polar orthorhombic (Pca21) ZrO2 with Tm on 6.25% of the cation sites and compensating vacancies on 1.56% of the O sites, stress-free, one quasi-random Zr30Tm2O63 cell, uniform polarization reversal with oxygen crossing the cation planes, through Pbcm
functional: HSE06 on r2SCAN+rVV10 geometries
remark: not checked against measurements
polarisation switching barrier: 166.3 meV per formula unit

β-Ga2O3 in C2/m, Mg on Ga's site next to a vacancy of Ga, on the Ga site with 4 O neighbours at a mean 1.84 Å and the Ga site with 4 O neighbours at a mean 1.84 Å, net spin 2 μB at charge +2 and 1 μB at charge +1
functional: r²SCAN
remark: the same atoms are lower as another defect; one charge would lose its carrier to a band; from an extrapolated curve; such values missed their lab check
Franck–Condon energy EFC in final charge state +2, from the ground-state geometry of initial charge state +1: 0.79 eV
Huang–Rhys factor S for relaxation in charge state +2 from the geometry of charge state +1: 19

4H-SiC in P63mc, Be on Si's site next to Mg on Si's site, 4H polytype, charge 0, spin 1, on the hexagonal site of Si and the hexagonal site of Si, about C1 symmetry, nucleus: C with 4 Si at 1.88 to 1.90 Å, 2.91 Å from the atom with the most spin
functional: HSE
remark: may be spin-contaminated
smallest-magnitude principal value of the ¹³C hyperfine tensor: 0.34 MHz
principal ¹³C hyperfine coupling constant of intermediate magnitude: 1.07 MHz
largest-magnitude principal value of the ¹³C hyperfine tensor: 15.5 MHz
core polarisation term of the ¹³C isotropic HFCC: -5.45 MHz

CCHCHCO* on Pt(111)
functional: rev-vdW-DF2
net adsorbate charge (Bader partitioning of the electron density): -0.16 e
adsorbate-induced work function change, one adsorbate per 1.29 nm²: -0.44 eV
highest harmonic vibrational frequency of the adsorbate: 3078 cm-1

hydroxylated m-HfO₂(1̄11) termination (per nm²: 2.3 terminal OH, 2.3 μ-OH, 2.3 H₂O), C atom (bonded to 3 H and C) of intact adsorbed EtOH, coverage 0.76 per nm²
functional: r2SCAN ΔSCF on r2SCAN+rVV10 geometries
remark: its lab check passed, but had no case like this
C 1s binding energy (referenced to the vacuum level of the adsorbate-free surface, calibrated to one measured line): 290.64 eV

rock-salt MgO with 2 Li for Mg and 2 F for O in 16 formula units, lowest arrangement found, stress-free, space group Fmmm, pseudocubic axes a ≤ b ≤ c
functional: PBEsol on r2SCAN+rVV10 geometries
remark: not checked against measurements
average Born effective charge of Mg along the a axis: 1.93 e
average Mg Born charge Z* parallel to b: 1.95 e
⟨Z*cc⟩ of Mg: 1.95 e
average Born effective charge of Li along the a axis: 1.13 e
average Li Born charge Z* parallel to b: 1.02 e
⟨Z*cc⟩ of Li: 1.02 e

rhombohedral LaAlO₃, Y_La center
functional: r2SCAN with HSE06 band edges
stable dopant charge state q (the only one): 0.00 e

decomposition of SiFI₂* into SiFI* and I* over the Mo/Si-terminated (110) facet of MoSi₂ in its tetragonal phase
functional: RPBE//rev-vdW-DF2
activation energy from the adsorbed reactant: 0.15 eV

bare (0001)-oriented ruthenium surface, surface Ru atom (bonded to H and 9 Ru, and to C of the adsorbate; level with the adsorbate-free surface's top heavy atom; one of 2 alike) beside intact adsorbed NiCp2, coverage 0.99 per nm²
functional: RPBE ΔSCF on r2SCAN+rVV10 geometries
remark: its lab check passed, but had no case like this; partly dissociated, with a bond stretched by over 18%
Ru 3d5/2 core-level binding energy (CLBE, Fermi-level reference, aligned to one measured peak): 279.72 eV
Ru 3d5/2 core-level shift with respect to the substrate line: -0.27 eV

rutile SnO2 in P42/mnm, Zn on Sn's site, charge 0, spin 1, about C2v symmetry, nucleus: Zn with 4 O at 1.98 to 2.08 Å, part of the defect, 2.32 Å from the atom with the most spin
functional: DD-PBE0 on HSE06 geometries
remark: a lower, rearranged state exists
⁶⁷Zn quadrupolar coupling constant CQ: 18.8 MHz
local spin population from Voronoi analysis: -0.006 electrons

gaseous TaCl3Br2, name: dibromotrichlorotantalum
functional: CCSD(T)//ωB97X-D3(BJ)
remark: not checked against measurements
IP_vert: 10.69 eV
AIE (cation rearranges): 9.55 eV
vertical EA: 2.37 eV
EA_adiab: 2.70 eV
first VDE of the corresponding monoanion: 2.87 eV

wurtzite AlN in P6₃mc, Ni_Al center, charge -1, spin 1, about Cs symmetry, nucleus: Al with 4 N at 1.85 to 1.92 Å, 3.06 Å from the atom with the most spin
functional: DD-PBE0 on HSE06 geometries
remark: the isotropic part lacks core polarization
isotropic ²⁷Al HFCC: -1.91 MHz
axial part b of the aluminum-27 hyperfine interaction (A∥ = A_iso + 2b): 0.56 MHz

clean (001) surface of monoclinic ZrO₂, ordered monolayer of the carboxylic acid C19H38O2 (R-COOH → RCOO* + H*, R = octadecyl, H* on a surface anion)
functional: BEEF-vdW on rev-vdW-DF2 geometries
remark: this kind of calculation missed its lab check; at one density or more, includes a rearrangement of the surface
energetically most favourable coverage on a per-molecule basis, of 2.48 and 3.73: 2.48 molecules/nm²

a-InGaZnO (In:Ga:Zn = 2:1:2), Zn atom (bonded to 4 O; 3.76 Å from the defect) at interstitial H (charge -1; as H on metal; nearest metals Zn at 1.6 Å, Ga at 1.8 Å, In at 2.8 Å, In at 3.1 Å and In at 3.3 Å)
functional: r²SCAN
remark: such values missed their lab check; a learned potential made the glass; usually not the lowest form at this charge
C_Q(⁶⁷Zn): 22.6 MHz
electric field gradient asymmetry parameter: 0.55

HfZrO₄ in Pc, Ta_Hf-Al_Zr, polar orthorhombic phase, Hf and Zr in alternate (001) planes, charge +1, spin 1/2, about C1 symmetry, nucleus: Zr with 7 O at 2.04 to 2.48 Å, 2.48 Å from the atom with the most spin
functional: HSE
remark: hardly checked against measurements for such a metal; a lower, rearranged state exists; the isotropic part lacks core polarization
axial hyperfine parameter b of ⁹¹Zr (defined by A∥ = a + 2b): -0.28 MHz

cyclo-C(CCH₃)CHCHCHCH adsorbed on the Co/Si-terminated CoSi₂(110) surface
functional: rev-vdW-DF2
remark: the surface itself rearranges
net adsorbate charge (Bader partitioning of the electron density): -2.40 e
adsorbate-induced work function change, one adsorbate per 1.21 nm²: -0.70 eV
highest harmonic vibrational frequency of the adsorbate: 3000 cm-1

indium and lanthanum co-doped AlN, hexagonal BN-like polymorph with planarity enforced, 12.5% and 12.5% of cation sites respectively, stress-free, one quasi-random Al36In6La6N48 cell
functional: DFT-LDA
remark: not checked against measurements
cell parameter a: 3.430 Å
lattice constant c: 4.494 Å

TiSi₂ in P6₂22, C40 structure, in tension along [10-10], other stresses relaxed
functional: r²SCAN
remark: not checked against measurements
ε_eng at peak tensile stress: 12.5 %

zinc-blende InP, C_P-C_P, charge +1, spin 1/2, about Cs symmetry, nucleus: P with 4 In at 2.55 to 2.57 Å, 2.55 Å from the atom with the most spin, mean of 2 alike
functional: HSE
remark: this charge is never the stable one
local spin population from Voronoi analysis: 0.043 electrons
PAW-sphere s spin population of the atom: 0.004 electrons
atomic p spin population ρp (PAW sphere): 0.020 electrons
d contribution to the site's PAW-sphere spin magnetisation: 0.001 electrons

O vacancy near the Al₂O₃/As-terminated In₀.₅Ga₀.₅As(001) interface, 1.8 Å into the amorphous Al2O3 from interface 1, the upper As-terminated (001) face of In0.5Ga0.5As against Al2O3, at a site bonded to 4 Al, Fermi level at the VBM of In0.5Ga0.5As, against O2 molecules
functional: HISS
remark: one site in one model; the carrier is trapped on other atoms nearby; not checked against measurements
formation energy (q = +1): 6.78 eV

O interstitial near the amorphous Al₂O₃/amorphous InGa₃Zn₂O₈ interface, 2.4 Å into the amorphous Al2O3 from interface 1, bonded to 3 Al + 1 O at charge 0, bonded to 4 Al at charge -2
functional: HSE
remark: one site in one model; this method missed its lab check
Fermi level above the amorphous InGa₃Zn₂O₈ VBM at which charge states 0 and -2 have equal formation energy: 2.35 eV
trap depth below the conduction band of amorphous InGa₃Zn₂O₈, 0/-2 transition: 0.51 eV
Fermi level above the amorphous Al₂O₃ VBM at which charge states 0 and -2 have equal formation energy: 2.05 eV
trap depth below the conduction band of amorphous Al₂O₃, 0/-2 transition: 3.39 eV

amorphous Ga-Zn mixed oxide with a molar Ga-to-Zn ratio of 1:1, Ga atom (bonded to 4 O; 3.42 Å from the defect) at interstitial H (charge -1; as a hydroxyl; nearest metals Zn at 2.4 Å, Zn at 2.4 Å, Zn at 2.6 Å, Zn at 2.7 Å and Zn at 3.2 Å)
functional: r²SCAN
remark: not checked against measurements; a learned potential made the glass; metals trap two of the electrons; includes a lasting rearrangement of the glass; without the cell's charged background, about 0.2 eV higher per unit of positive charge; with the core hole its sign may differ
initial-state chemical shift of the Ga 1s binding energy from its mean in the defect-free film: -0.24 eV
change in the atom's initial-state Ga 1s binding energy on introducing the defect: 0.07 eV

GaMe3 adsorbed on GaN(0001), with H on three in four of the top Ga atoms, coverage 0.95 per nm², intact
functional: ωB97M-V//r2SCAN+rVV10
remark: not checked against measurements; the slab has an unscreened polarization field; at best metastable, as a reacted form is lower in r2SCAN+rVV10; a bond of the surface opens
energy of adsorption, negative when adsorption is favorable: -1.17 eV

GaAs(110), with one OH on each top Ga and one H on each top As, band of the Mo-Cl stretch of Cl bonded to Mo (mixed with the skeletal bend at Mo bonded to Cl and three O; one mode per cell) at the reacting site after the step O-H* + MoO2Cl2 → O-MoO2Cl* + HCl, 1.4 nm² cell
functional: r2SCAN+rVV10
remark: the product may have lower forms
avg. bond length (stretching bonds): 2.261 Å
Cartesian force constant of the bonded pair projected onto the bond axis: 16.2 eV/Å²
assigned motion's contribution to the vibrational band: 80 %